Calculated properties

With MACE-MPA-0 (machine-learned potential), we obtain for Pd4NiCuSn2 (Pmmm, no. 47) (sheared by +4.5% between the [010] and [001] axes) a lowest zone-center optical phonon frequency (negative if imaginary) of 75.61 cm⁻¹.

With HSE06 hybrid DFT, we obtain for ZrV2S (Cmcm, no. 63) a lowest zone-center optical phonon frequency (negative if imaginary) of 145.0 cm⁻¹.

With HSE06 hybrid DFT, we obtain for Li4IrO4 (I4/m) (remark: not the ground state) a lowest zone-center optical phonon frequency (negative if imaginary) of 183.8 cm⁻¹.

With SevenNet-0 (machine-learned potential), we obtain for Ba2Zr2O5 (P4/mmm, no. 123) a lowest zone-center optical phonon frequency (negative if imaginary) of 57.94 cm⁻¹.